Rb2CdGeBr6 in R-3 was studied in r²SCAN+rVV10 shifted to the HSE06 gap, where its refractive index for 589 nm light polarised normal to the c axis equals 2.25 and its index of refraction for c-polarized light (589 nm) equals 2.23. When CeC2 (I4/mmm) is measured, the density is 5.47 g/cm³. Within r²SCAN, tetragonal CeC2 in I4/mmm is found to have a G of 40.9 GPa, an E-modulus of 105 GPa, a Poisson ratio of 0.29, a density of 5.87 g/cc, a hydrostatic bulk modulus of 79.9 GPa and a universal anisotropy of 7.6. Within r²SCAN, Ti5Fe4Ru in P4/mmm is found to have an E_f of -0.34 eV/atom. Na3PaGe2Se6 in C2/m was studied in r²SCAN+rVV10 shifted to the HSE06 gap, where its refractive index n (λ → ∞) equals 2.81, its electronic part of the relative permittivity (ε_el) equals 7.89, its RI at 589 nm equals 3.17, its birefringence Δn at long wavelengths equals 0.401, its optical anisotropy Δn (589 nm) equals 0.625 and its optical absorption edge at 1 μm⁻¹ (direct transitions only) equals 2.34 eV. Within r²SCAN, Y2Au6In in C2/m is found to have a free-carrier plasma frequency of 4.10 eV, an RMS Fermi velocity of 6.12 ×10⁵ m/s, a product of electrical resistivity ρ and carrier mean free path λ of 19.6 ×10⁻¹⁶ Ω m², a min. plasma freq. of 3.22 eV, a largest principal value of ω_p of 4.92 eV and a best-axis ρλ of 13.9 ×10⁻¹⁶ Ω m². Fe2NiB2 in P4/mbm was studied in r²SCAN, where its free-carrier plasma frequency equals 4.27 eV, its RMS Fermi velocity equals 3.77 ×10⁵ m/s, its product of electrical resistivity ρ and carrier mean free path λ equals 11.8 ×10⁻¹⁶ Ω m², its min. plasma freq. equals 3.98 eV, its largest principal value of ω_p equals 4.81 eV and its best-axis ρλ equals 9.10 ×10⁻¹⁶ Ω m². Within r²SCAN+U shifted to the HSE06 gap, NiSbF5 in P-1 is found to have a refractive index n (λ → ∞) of 1.65, an electronic part of the relative permittivity (ε_el) of 2.71, a RI at 589 nm of 1.67, a birefringence Δn at long wavelengths of 0.104, an optical anisotropy Δn (589 nm) of 0.111 and an Abbe number of 40. UScTc2 in P4/mmm was studied in r²SCAN, where its absolute value of the nuclear quadrupole coupling constant of technetium equals 6.33 MHz and its position of the highest-frequency peak in the technetium NQR spectrum equals 1.05 MHz. ZnGa5 in P4/mmm was studied in r²SCAN, where its ⟨q_Bader⟩(Zn) equals 0.06 e and its ⟨q_Bader⟩(Ga) equals -0.01 e. Within r²SCAN, antiperovskite Co3GaN is found to have a perceptual lightness L* of 74, an a* of 2, a CIELAB b* of 6 and a chroma C* of 6. Within r²SCAN+U+rVV10, TlZnCrCl6 in P312 is found to have a mean Bader basin volume V_Bader of Tl of 32.9 Å^3, a mean Bader basin volume V_Bader of Zn of 10.2 Å^3, a mean Bader basin volume V_Bader of Cr of 9.1 Å^3 and a mean Bader basin volume V_Bader of Cl of 29.0 Å^3. Within r²SCAN, Cu3Al in R-3m is found to have a perceptual lightness L* of 78, an a* of 15, a CIELAB b* of 12 and a chroma C* of 19.